Within an independent-particle absorption spectrum (r2SCAN+rVV10, shifted to HSE06's gap), PaInO₄ [No. 15] (gap: HSE06, wavelength: 589, thickness: 500) is found to have a calculated absorption onset offset E_onset − E_g of 0.09 eV, a spread in the absorption edge across light polarizations of 0.11 eV, an absorption coefficient at 589 nm of 0.00 per μm, a theoretical maximum solar cell efficiency for a film 500 nm thick of 0.0 %, a real refractive index (589 nm) of 2.23 and a birefringence Δn at 589 nm of 0.062.
Cs2PtP2 [Cmcm] (gap: HSE06, wavelength: 589, thickness: 500) was studied in an independent-particle absorption spectrum (r2SCAN+rVV10, shifted to HSE06's gap), where its calculated absorption onset offset E_onset − E_g equals 0.48 eV, its spread in the absorption edge across light polarizations equals 0.38 eV, its absorption coefficient at 589 nm equals 1.72 per μm, its theoretical maximum solar cell efficiency for a film 500 nm thick equals 19.6 %, its real refractive index (589 nm) equals 3.53 and its birefringence Δn at 589 nm equals 1.355.